Calculated properties

WVO4 in Cmmm | r2SCAN+rVV10 | density of states within about 0.2 eV of the Fermi level 0.538 states/eV per atom
KO4I in I41/a, on the lattice of KO4Br | DFT-PBE | mean electron effective mass 0.72 electron masses